DFT results

amorphous phase of Al2SiO5, one H2O molecule, at the TS, bottleneck of one cell, d(center–nearest atom) = 1.8 Å in the unperturbed host, guest–host d_min = 1.56 Å for H···O | r2SCAN+rVV10 (remark: a learned potential made the glass; bonds of the glass change; for the intact gas, which may also react with the glass) | net Bader charge on the molecule: -0.04 e | maximum intramolecular bond distance: 0.985 Å | maximum host-atom displacement: 0.76 Å | energy cost of deforming the glass: 1.43 eV | residual deformation energy of the host after guest removal: 0.15 eV
Pd5In3 (space group Pbam, orthorhombic), after r2SCAN structural relaxation, unit cell with c < a < b | HSE06 | resistivity–mean free path product for transport along a, constant-λ approximation: 17.0 ×10⁻¹⁶ Ω m² | ρ₀λ product along b (constant mean free path approximation): 17.0 ×10⁻¹⁶ Ω m² | ρ₀λ product along c (constant mean free path approximation): 14.4 ×10⁻¹⁶ Ω m² | ρ×λ figure of merit (constant mean free path, from the isotropic average of the conductivity tensor): 16.0 ×10⁻¹⁶ Ω m²
single Co atom on freestanding 1T-PtS2 monolayer with two S vacancies at nearest sites on opposite faces, adsorbed state, relaxed | r2SCAN+rVV10 | Co Bader charge: 0.58 e | Hirshfeld spin moment of Co: 1.87 μ_B | total spin magnetic moment: 1 μ_B | shortest Co–Pt distance d_min: 2.40 Å
dissociative (e,2e) reaction of gas-phase FeH2(CO)4 leading to neutral FeH(CO)4 and the H⁺ ion | PBE0-D3(BJ)//ωB97X-D3(BJ) (remark: not checked against measurements) | thermodynamic energy threshold E_thr at 0 K: 16.25 eV
the gas-phase reaction Al(acac)Cl2 → Al(CH3)Cl2 + CH3C(O)CHCO, acac: acetylacetonate | ωB97M-V//PBE0-D3(BJ) (remark: this method missed its lab check on main-group barriers; the saddle lies below the separated products; a bond opens before this saddle, over an unknown barrier) | ΔH‡(298 K), single step: 285.2 kJ mol⁻¹
indium phosphide, chlorine atom occupying a phosphorus lattice site, 1×10²⁰ cm⁻³ of defects in the +2 charge state, neglecting phonon-carrier scattering | PBEsol (partly with r2SCAN force constants) + T-matrix and Boltzmann transport (remark: the same calculation in r2SCAN missed its lab check on dopants that give free carriers) | average defect scattering rate of 0.5 THz phonons from mass contrast alone: 9e-05 ns⁻¹ | average defect scattering rate of 1 THz phonons from mass contrast alone: 0.0020 ns⁻¹ | average defect scattering rate of 1.5 THz phonons from mass contrast alone: 0.023 ns⁻¹ | average defect scattering rate of 2 THz phonons from mass contrast alone: 0.070 ns⁻¹ | average defect scattering rate of 3 THz phonons from mass contrast alone: 0.0085 ns⁻¹
single Co adatom on Co(0001) with 25% of the surface-layer atoms replaced by Sn | transition-state theory on RPBE (remark: not checked against measurements; the added element's arrangement is assumed) | single-path hopping rate in the most favourable direction at 25 °C: 170 s⁻¹ | single-path hopping rate in the most favourable direction at 100 °C: 19000 s⁻¹ | single-path hopping rate in the most favourable direction at 250 °C: 4.1e+06 s⁻¹ | single-path hopping rate in the most favourable direction at 400 °C: 8.1e+07 s⁻¹
AlMe2Cl adsorbed on Ge(100)-(2×1), with one SH and one H on each dimer, and every SH on the same side of the row, coverage 0.78 per nm², intact | r2SCAN+rVV10 (remark: not checked against measurements; counts from the monomer, though the vapour can be largely dimers) | adsorption energy (negative if bound): -1.02 eV
unsupported 6-cation-layer (001) slab cleaved from ferroelectric o-HfO2 (Pca21), polar axis along c, F⁻ added to the positive face and F substituted for O on the negative face, 2 of each per 26 Å² cell, face polarity as cut | r2SCAN+rVV10 (remark: not checked against measurements; the film left that phase as it relaxed, and what it became depends on the search) | slab excess energy over the bulk crystal and isolated HF and H2O at 0 K, divided by the combined area of both faces: 0.021 J/m^2 | E_form referenced to monoclinic P21/c bulk and free molecular HF and H2O at 0 K: 50.6 meV per cation | vacuum level difference between the polar faces (positive minus negative): 0.00 eV
dissociation step HBr(a) → Br(a) + H(a) on TiAl(110) (γ phase, Al termination) | rev-vdW-DF2 (remark: not checked against measurements) | reaction energy at infinite separation of the adsorbed species: -1.72 eV
gaseous Ir(C2H5)(CO)3 | ωB97X-D3(BJ) | net dipole moment: 0.26 D
Kr + Os system (two neutral atoms in free space), collision: head-on, energy: CM frame, electronic state: lowest found | scalar-relativistic MP2 (remark: not checked against measurements) | distance of closest approach r_0 at E = 300 eV: 0.938 Å | distance of closest approach r_0 at E = 1000 eV: 0.692 Å | distance of closest approach r_0 at E = 3000 eV: 0.510 Å
pristine ruthenium (0001) substrate, C atom (bonded to 3 H and Hf; one of 2 alike) of intact adsorbed HfCp2Me2, adsorbate coverage of 0.99 per nm² | RPBE ΔSCF on r2SCAN+rVV10 geometries (remark: its lab check passed, but had no case like this; at best metastable, as a reacted form is lower; the hole is probably overscreened in this small cell; a charge-transfer final state, so the main line may lie higher) | Fermi-referenced C 1s XPS binding energy calibrated to a single measured peak: 283.66 eV
Fe + Sn system (two neutral atoms in free space), lowest electronic state found, positive when Sn carries the partial positive charge | scalar-relativistic r2SCAN | dipole moment with the atoms 1.3 Å apart: -1.28 D | dipole moment with the atoms 1.4 Å apart: 0.52 D | dipole moment with the atoms 1.5 Å apart: 0.30 D | dipole moment with the atoms 1.6 Å apart: 0.03 D | dipole moment with the atoms 1.8 Å apart: -1.00 D | dipole moment with the atoms 2 Å apart: -1.25 D
titanium monosilicide (space group Pnma, orthorhombic), oxygen interstitial migration, fastest direction: [010], at 1 bar H2O and 1 bar H2, dilute limit, compound formation neglected | r2SCAN + harmonic transition-state theory (remark: not checked against measurements) | log₁₀[Φ/(atoms m⁻¹ s⁻¹)] at 100 °C: -2.4 | log₁₀[Φ/(atoms m⁻¹ s⁻¹)] at 400 °C: 7.6 | log₁₀[Φ/(atoms m⁻¹ s⁻¹)] at 800 °C: 12.4
L12 scandium trialuminide, tungsten atom occupying a scandium lattice site | PBEsol (remark: not checked against measurements) | defect relaxation volume: -10.0 Å3 | slope of the defect formation energy versus biaxial strain in the (001) plane (tensile positive): 90 meV/% | strain coefficient of the formation energy for uniaxial stress along [100], tension positive: 37 meV/%
β-Si3N4(0001) with 6.0 NH2 and 6.0 NH per nm², band of the symmetric N-H stretch of weakly hydrogen-bonded NH2 bonded to Si (2 modes per cell) at the reacting site after the step N-MoF5* + N2H4 → N-MoF4(NHNH2)* + HF (earlier: MoF6 binds at N-H and loses F as HF; one surface proton had also moved), 1.5 nm² cell | PBEsol (remark: not checked against measurements; the product may have lower forms; rough, from few k-points) | infrared intensity per cell, sum of the two in-plane polarizations: 260 km/mol
reaction Al(N(CH3)2)3* + Ni(tmeda)Cl2* → Al(N(CH3)2)3Cl* + Ni(tmeda)Cl* on Al/Ni-terminated NiAl(110), tmeda: tetramethylethylenediamine | rev-vdW-DF2 (remark: this method missed its lab check; only an estimate, as no saddle converged) | E_a relative to separately adsorbed reactants: 0.42 eV
gaseous Zr(MeCp)(OMe), name: methoxo(methylcyclopentadienyl)zirconium | ωB97M-V//ωB97X-D3(BJ) (remark: not checked against measurements) | vertical ionization energy: 5.51 eV | adiabatic IE: 5.47 eV | vertical electron affinity: 0.08 eV
cyclo[CH2CH2CH2CHCHCH] adsorbed on Ir(111) | r2SCAN+rVV10//rev-vdW-DF2 (remark: the same calculation in rev-vdW-DF2 missed its lab check) | formation energy referenced to gas-phase CH4 and H2: 4.12 eV
IGZO (space group P2/m, monoclinic), technetium atom occupying a gallium lattice site, Ga and Zn ordered in rows, charge +3, spin 1/2, about Cs symmetry, nucleus: O with 1 Tc at 1.84 Å and 3 In at 2.34 to 2.38 Å, 1.84 Å from the atom with the most spin | r2SCAN on HSE06 geometries (remark: in a test radical the isotropic part was over 25% off the all-electron value) | isotropic hyperfine parameter a for ¹⁷O: -9.24 MHz | ¹⁷O anisotropic hfi parameter (A∥ − a)/2: -14.9 MHz
antiferrodistortive strontium titanate, zinc atom occupying a titanium lattice site, charge -2, atom: Ti with 6 O at 1.83 to 2.03 Å, 3.9 Å from the defect | r2SCAN | ground-state Bader charge of Ti: 2.28 e | defect-induced change in the Bader charge on titanium: -0.02 e
α-cristobalite SiO2(101) with 4.9 single Si-OH groups per nm², reaction O-SiH2(NEt2)* + NH3 → O-SiH2(NH2)* + HNEt2 (co-reactant's ligand exchange; following O-H* + SiH2(NEt2)2 → O-SiH2(NEt2)* + HNEt2; the grafted Si is bonded to one O of the surface), 1.63 nm² supercell | r2SCAN+rVV10 (remark: the saddle covers only part of the step) | ΔE_ZPE of the intrinsic activation barrier (adsorbed state → TS): 0.05 eV | zero-point energy correction to the transition-state energy relative to the separated reactants: 0.14 eV
amorphous GaZnO_x (Ga/Zn = 1/5), Zn atom (neighbours O at 1.89, 1.99 and 2.08 Å; H at 1.56 Å; nearest metal Zn at 2.80 Å; 1.56 Å from the defect) at an O vacancy holding one H (charge -1; as H on metal; the missing O was bonded to 4 Zn; nearest metals Zn at 1.7 Å, Zn at 2.1 Å, Zn at 2.2 Å, Zn at 2.7 Å and Ga at 3.1 Å) | r2SCAN ΔSCF (remark: not checked against measurements; a learned potential made the glass; it may ionize in a larger cell; metals trap two of the electrons, and in HSE06 such forms are almost never as stable as charge +1; without the cell's charged background, about 0.2 eV higher per unit of positive charge) | Zn 2p core-level shift (CLS) from the mean Zn binding energy in the pristine film: -0.25 eV